Relaxed structures from a DFT study of the gas-phase protolysis Ti(NH2)CpCl2 + NH3 → Ti(NH2)2CpCl + HCl

They can include metastable forms and fragments. Learned potentials proposed many of the starting structures.

A free molecule (5 C, 2 Cl, 7 H, 1 N and 1 Ti atoms, singlet), relaxed in ωB97X-D3(BJ):
16
pbc="F F F"
Ti 0.374 -0.855 0.32
C -1.536 0.041 -0.678
H -2.48 -0.487 -0.556
C -0.572 -0.203 -1.689
H -0.646 -0.956 -2.474
C 0.536 0.65 -1.456
H 1.458 0.671 -2.035
C 0.269 1.403 -0.29
H 0.946 2.119 0.175
C -1.014 1.027 0.191
H -1.5 1.4 1.092
Cl -0.861 -2.677 0.723
Cl 2.286 -1.741 -0.43
N 0.801 -0.204 2.009
H 1.233 -0.879 2.633
H 0.704 0.69 2.464

The reactants' complex (5 C, 2 Cl, 10 H, 2 N and 1 Ti atoms, singlet), relaxed in ωB97X-D3(BJ):
20
pbc="F F F"
Ti 0.049 -0.403 0.08
C -0.76 0.205 -2.039
H -0.978 -0.6 -2.74
C 0.486 0.86 -1.884
H 1.39 0.652 -2.449
C 0.375 1.763 -0.809
H 1.179 2.384 -0.418
C -0.96 1.696 -0.317
H -1.371 2.256 0.522
C -1.661 0.753 -1.093
H -2.694 0.449 -0.946
Cl -1.84 -1.751 0.376
Cl 1.786 -1.576 -0.962
N 0.574 0.57 1.633
H 0.906 0.114 2.47
H 0.577 1.567 1.778
N 0.672 -2.028 1.555
H 1.655 -1.967 1.803
H 0.085 -2.044 2.383
H 0.532 -2.9 1.057

The reactants' complex (5 C, 2 Cl, 10 H, 2 N and 1 Ti atoms, singlet), relaxed in ωB97X-D3(BJ):
20
pbc="F F F"
Ti 0.326 -0.294 0.396
C -0.406 0.783 -1.623
H -0.17 0.336 -2.589
C 0.445 1.659 -0.898
H 1.428 1.996 -1.216
C -0.188 1.972 0.329
H 0.217 2.604 1.117
C -1.418 1.272 0.371
H -2.12 1.257 1.202
C -1.553 0.544 -0.841
H -2.379 -0.124 -1.083
Cl -1.26 -1.412 1.748
Cl 2.408 -0.615 -0.679
N 1.327 -0.109 1.968
H 0.916 -0.127 2.891
H 2.299 0.17 1.978
N 0.041 -2.234 -0.673
H 0.558 -2.898 -0.103
H -0.926 -2.54 -0.695
H 0.453 -2.242 -1.6
